Al$_2$Pd(111) surface (space group Fm$\bar{3}$m), 13.7 Å thick film
functional: AM05
work function φ: 4.01 eV

WP2 (space group C2/m), (100) surface, 3.7 Å film
functional: PET-MAD-S 1.6 (machine-learned potential)
γ$_{surf}$: 1.49 J/m²

Sc4AlN5 (space group Immm)
functional: RPBE
remark: doubtful: the gap is so narrow that the bands may be inverted
reciprocal of the direction-averaged inverse hole effective mass: 0.372 m_e

Ta$_2$Si$_3$C$_5$ (space group I$\bar{4}$m2)
functional: DFT-PBEsol
formation enthalpy: 0.13 eV atom⁻¹

CdAs2O6 (space group P-31m)
functional: HSE06@PBE
computed band gap: 3.76 eV

HgCdSSe(11$\bar{2}$0) surface (space group R3m), 4.2 Å thick film
functional: DFT-PBEsol
ionization energy: 5.62 eV

ScInGaAlO6 (space group Cm)
functional: DFT (LDA)
formation enthalpy: -2.73 eV atom⁻¹

AlGa$_7$As$_8$ (space group Pm), neutral antisite As on the Ga sublattice (AsGa) (site 5 of 5), 32-atom cell, μ$_i$ = μ$_i$(pure element)
functional: r²SCAN+D4
remark: doubtful: it includes the strain energy of another functional's geometry
defect formation enthalpy ΔH$_f$: 2.34 eV